Calculated properties

compound	system	method	remark	result
β-Si3N4(0001) slab with 6.0 NH2 and 6.0 NH surface sites per nm²	reaction N-SiMe(NMe2)2* + NH3 → N-SiMe(NH2)(NMe2)* + HNMe2 (co-reactant's ligand exchange; following N-H* + SiMe(NMe2)3 → N-SiMe(NMe2)2* + HNMe2; the grafted Si is bonded to one NH of the surface), 1.50 nm² supercell	HSE06-D3(BJ)//r2SCAN+rVV10 with a CCSD(T) cluster correction	r2SCAN+rVV10 missed its lab check on barriers	energy barrier relative to the adsorbed reactants 1.80 eV; ΔETS (vs. separated reactants) 1.41 eV; Ea,rev (from adsorbed products) 1.73 eV
trimethylsilylated amorphous SiO2 (2.1 OSi(CH3)3 nm⁻², 2.1 OH nm⁻²)	etch step (*O)3Si(OH) + HF(g) + HF(g) → (*O)2SiF(OH) + *OH + HF(g) (HF breaking the Si-O back bond, with a second HF as the proton's relay), four-coordinate Si site, Si-O = 1.60/1.61/1.62/1.65 Å in the initial state, 1.60 Å bond dissociates, 1.45 nm² periodic cell	HSE06-D3(BJ)//r2SCAN+rVV10 with a CCSD(T) cluster correction	r2SCAN+rVV10 missed its lab check on barriers; a higher saddle may lie on the way; one patch of a glass that a learned potential made; one site of one small amorphous model	activation barrier relative to the adsorbed reactants 1.67 eV; ΔETS vs. isolated reactants 0.73 eV; reverse barrier height measured from the adsorbed product state 0.51 eV
Ge(100)-(2×1), with one H on each dimer atom	reaction Ge-H* + ZrCl4 → Ge-ZrCl3* + HCl (ligand exchange on a hydrogen-ended surface), 1.28 nm² cell	r2SCAN+rVV10	not checked against measurements	activation barrier relative to the adsorbed state 1.41 eV; energy of the transition state above the separated reactants 0.84 eV; activation energy of the reverse reaction starting from the adsorbed products 0.19 eV; Ea,overall incl. desorption (largest energy increase from any state to a later one) 1.65 eV
hydroxylated α-Al2O3(0001), with 15.3 bridging OH per nm²	reaction O-H* + (O)2Ti(OiPr)2* → (O)3Ti(OiPr)* + iPrOH (later ligand exchange; following O-H* + Ti(OiPr)4 → O-Ti(OiPr)3* + iPrOH and then O-H* + O-Ti(OiPr)3* → (O)2Ti(OiPr)2* + iPrOH; the grafted Ti is bonded to two O and one OH of the surface), 1.37 nm² cell	r2SCAN+rVV10	this method missed its lab check on barriers	forward energy barrier from the beginning of the minimum-energy path 0.37 eV; Ea,rev (from adsorbed products) 0.12 eV; overall ΔE‡ including the desorption step (greatest rise from any state to any that follows it) 0.78 eV
bare Re(0001)	reaction WF6 → WF5* + F* (dissociative adsorption), 1.05 nm² cell	RPBE//r2SCAN+rVV10	r2SCAN+rVV10 missed its lab check on barriers; a barrierless path may exist; a higher saddle may lie on the way; the saddle covers only a later part of the step	ΔE‡ (from the start of the path) -0.03 eV; energy of the transition state above the separated reactants 0.84 eV; energetic span of the reaction path (largest rise from any state to a later one) 0.87 eV
Si0.5Ge0.5(100)-(2×1), with one Cl on each dimer atom	etch step (*Ge)(*Si)GeCl2 + Cl(g) → (*Ge)GeCl3 + *Si• (Cl• breaking the Ge-Si back bond, from the Ge side; once the site has reacted with 1 Cl2), at a site where one Ge atom starts bonded to Cl at 2.18, Cl at 2.27, Si at 2.44, Ge at 2.53 Å, 1.22 nm² cell	HSE06-D3(BJ)//r2SCAN+rVV10	this method missed its lab check on barriers; includes the strain of a crowded layer; one random arrangement of the alloy; semilocal DFT tends to lower or remove radicals' barriers; the path was followed in a higher electronic state; the saddle may be that of another motion	activation barrier relative to the adsorbed state 0.32 eV; Eb,rev 2.16 eV
clean InAs(001)-(2×4)β2	reaction PH2C(CH3)3(g) → PHC(CH3)3* + H* (dissociative adsorption) at the two atoms of one dimer (bare As and bare As), topmost dimer, cell area 2.96 nm²	rev-vdW-DF2//r2SCAN+rVV10	r2SCAN+rVV10 missed its lab check on barriers; the adsorbed state is at another site	activation barrier relative to the adsorbed state 1.65 eV
bare TiN(100)	reaction B2H6 → H* + B2H5* (dissociative adsorption), 1.16 nm² cell	rev-vdW-DF2//r2SCAN+rVV10	r2SCAN+rVV10 missed its lab check on barriers; a lower path may exist	activation barrier relative to the adsorbed state 1.66 eV; energy of the transition state above the separated reactants 1.21 eV; energy barrier of the reverse step 0.39 eV; energetic span of the reaction path (largest rise from any state to a later one) 1.66 eV
bare bixbyite In2O3(111) slab	etch step CF3I(g) → CF3 (on 1 O) + I (on 3 In) (CF3I breaking its C-I bond), 1.78 nm² surface cell	rev-vdW-DF2//r2SCAN+rVV10	not checked against measurements	activation barrier relative to the adsorbed reactants 1.26 eV; ΔETS vs. isolated reactants 0.53 eV; Ea (reverse) 3.75 eV; overall Ea (max. rise from any state to a later state) 1.26 eV
Si(111), with one OH on each top Si atom	etch step (*Si)3Si(OH) + HF(g) + H2O(g) → (*Si)2SiF(OH) + *SiH + H2O(g) (HF breaking the Si-Si back bond, with H2O as the proton's relay), 1.15 nm² cell	RPBE//r2SCAN+rVV10	r2SCAN+rVV10 missed its lab check on barriers; a higher saddle may lie on the way	activation barrier relative to the adsorbed reactants 2.27 eV; ΔETS vs. isolated reactants 1.45 eV; reverse barrier height measured from the adsorbed product state 1.75 eV
hydroxylated monoclinic HfO2(-111) with 2.3 terminal and 2.3 bridging OH/nm²	reaction O-SiH2(NEt2)* + H2O → O-SiH2(OH)* + HNEt2 (co-reactant's ligand exchange; following O-H* + SiH2(NEt2)2 → O-SiH2(NEt2)* + HNEt2; the grafted Si is bonded to one O of the surface), 1.31 nm² surface cell	RPBE//r2SCAN+rVV10	r2SCAN+rVV10 missed its lab check on barriers; a higher saddle may lie on the way; the barrier may be largely the molecule's release from another site	kinetic barrier, largest minimum-to-TS energy rise 0.39 eV; energy of the transition state above the separated reactants -0.07 eV; reverse barrier height with respect to an intermediate 0.43 eV; Ea,overall incl. desorption (largest energy increase from any state to a later one) 0.39 eV
amorphous phase of As2Se3	reaction As-Se + NH3 → As-NH2 + H-Se of one molecule with one As-Se bond, one bond chosen as representative, 2.41 Å long, coordination 3 Se at the attacked As and 2 As at the leaving Se, angle at that Se 94°	r2SCAN on r2SCAN+rVV10 geometries	barely checked against measurements; a learned potential made the glass; other bonds change too; probably about 0.2 eV too low, to judge by coupled cluster on molecules; includes the molecule's move from another atom, where it may react more easily; a higher saddle may lie on the way	energy barrier relative to the most stable pre-reaction complex at the bond 1.86 eV
GaN(0001) with every outermost Ga singly capped (OH:H2O = 3:1)	etch step *Ga + *OH + HCl(g) + H2O(g) → *Ga-Cl + H2O(g) + H2O(g) (HCl turning OH into H2O, with H2O as the proton's relay), 1.05 nm² surface cell	RPBE//r2SCAN+rVV10	not checked against measurements; a barrierless path may exist; the polar slab has an unscreened field; the saddle may be that of another motion; the surface is metastable, as it has a lower form	activation energy barrier, intermediate as reference 0.56 eV; ΔETS (relative to the separated reactants) 0.01 eV; energy barrier of the back reaction from an intermediate 0.34 eV
clean AlN(0001)-2×2 with Al adatoms	reaction Si2H6(g) → SiH3* + SiH3* (dissociative adsorption; SiH3 goes to the Al adatom and SiH3 to the Al rest atom) at an adatom and the nearest rest atom (bare Al and bare Al), 1.00 nm² cell	rev-vdW-DF2//r2SCAN+rVV10	r2SCAN+rVV10 missed its lab check on barriers; one fragment hasn't reached its own site; the saddle may be that of another motion	energy barrier relative to the adsorbed reactants 0.14 eV; ΔETS (vs. separated reactants) -0.70 eV
LiF(100) facet	ligand transfer F* + Ga(CH3)3 → CH3* + GaF(CH3)2, which hands CH3 to a top Li atom (originally bonded to 5 F), 1.18 nm² surface cell	ωB97M-V//r2SCAN+rVV10	r2SCAN+rVV10 missed its lab check on barriers; no saddle was found; the ligand ends on another atom	activation barrier relative to the adsorbed state 2.96 eV
clean ZrN(100) surface	etch step CF4(g) → CF3 (on 2 Zr) + F (on 1 Zr) (CF4 breaking its C-F bond), 1.36 nm² surface cell	r2SCAN+rVV10	not checked against measurements; its electronic state is in doubt	activation barrier relative to the adsorbed state 0.67 eV; ΔETS (relative to the separated reactants) 0.33 eV; Eb,rev 4.11 eV; effective barrier, defined as the largest rise from any state to a later state 0.67 eV